With r²SCAN, we obtain for MgZr6S8 in Fm-3m, cubic a ρ_calc of 4.88 g/cc, an E_hull (compound itself excluded from the hull) of 204 meV/atom, an E_coh of 5.58 eV per atom and a density of states at the Fermi level of 0.59 per eV per atom. With r²SCAN, we obtain for the (401) surface of Ba3Tb4O9 in P21, monoclinic a surface energy per unit area of 0.9 J/m². With r²SCAN, we obtain for Ta3Nb3Te8 in P-6 a lowest plasma frequency ω_p along any direction of 0.55 eV, a free-carrier plasma frequency along the direction where it is highest of 3.01 eV, an unscreened plasma frequency along a of 0.55 eV, an intraband plasma frequency for b-axis polarisation of 0.55 eV, a plasma frequency ω_p along c of 3.01 eV and an rms electron velocity at the Fermi level of 2.68 10⁵ m/s. Calculations on LiBiS2 in P3m1, trigonal with r2SCAN, of the electrons alone, at long wavelengths yield a double refraction of 0.743 and an index of refraction (n) of 2.732.